harmonic transition-state theory on RPBE//rev-vdW-DF2 run on reaction Al(C2H5)3Cl* + Ti(N(CH3)2)2Cl* → Ti(N(CH3)2)2(C2H5)Cl* + Al(C2H5)2Cl* on Al-terminated Al3Ti(110) (remark: only an estimate, as no saddle converged) finished: log10 of the forward reaction rate per site in s⁻¹ at unit coverages and 200 °C = -5.6, log10 of the forward reaction rate per site in s⁻¹ at unit coverages and 300 °C = -2.8, log10 of the forward reaction rate per site in s⁻¹ at unit coverages and 400 °C = -0.8, lg(k_rev/s⁻¹) at 300 °C, site-normalised, unit coverages = 4.3
optB88-vdW//PBE0-D3(BJ) run on gas-phase reaction Al(CH3CH(CH2)CH3)2I → Al(CH3CH(CH2)CH3)(CH3CHCH2)I + CH3 (remark: not checked against measurements) finished: ΔH_r(T = 298 K) = 299.4 kJ mol⁻¹
r2SCAN on r2SCAN+rVV10 geometries run on adsorbate-free Ru (0001) facet, N atom (in C8H20N2Si; bonded to H, C and Si) of reacted SiH2(NHtBu)2 (split into C8H21N2Si (on Ru) and H (on Ru)), areal coverage of 0.63 per square nanometer (remark: other products may be lower) finished: Bader effective charge of nitrogen in the ground state = -1.57 e, N Bader charge (core-hole state, incl. hole charge) = -1.39 e, adsorbate's uptake of Bader electrons in response to core ionisation (overstates the charge transfer) = 0.65
RPBE-D3//r2SCAN+rVV10 run on OH adsorbed on bare Si(100), with buckled dimers (p(2×2)), coverage 0.85 per nm², intact (remark: the same calculation in r2SCAN+rVV10 missed its lab check) finished: adsorbate binding energy E_b (more negative = stronger binding) = -4.12 eV
ωB97X-D3(BJ) run on gaseous Au(C2H4)⁻, singlet, in loosely held pieces, anion of: (ethylene)gold finished: Au-C distance (min.) = 3.874 Å
optB88-vdW//rev-vdW-DF2 run on IrCl(CO)₃* + Zn* → Ir(CO)₃* + ZnCl* step on the (111) surface of Ir (remark: this method puts whole depositions too far uphill) finished: ΔE_rxn (species adsorbed separately) = -0.43 eV
PBE0-D3(BJ)//ωB97X-D3(BJ) run on gas-phase dissociative ionization e⁻ + Co(CO)(NO)(CNMe) → Co(CO)(NO) + CNMe⁺ + 2 e⁻, CNMe: methyl isocyanide (remark: not checked against measurements) finished: reaction threshold energy from thermochemistry at 0 K = 12.83 eV
PBEsol + non-self-consistent spin-orbit coupling on rescaled r2SCAN geometries run on CoSi in P2₁3, free-standing (100) nanofilm (thickness 1.1 nm), 20-atomic-layer slab, both sides Co/Si-terminated and cleaved 0.87 Å above the next Co/Si plane, top side covered by an ordered F overlayer (5.2 atoms nm⁻²), at 300 K, current parallel to the more conductive in-plane <100> axis (remark: not checked against measurements; functionals differ widely on its moments) finished: ballistic conductance per unit width for a Fermi level shift of -0.2 eV = 4.53 G₀/nm, ballistic conductance per unit width for a Fermi level shift of -0.1 eV = 3.26 G₀/nm, ballistic conductance per unit width for a Fermi level shift of +0.1 eV = 4.30 G₀/nm, ballistic conductance per unit width for a Fermi level shift of +0.2 eV = 3.89 G₀/nm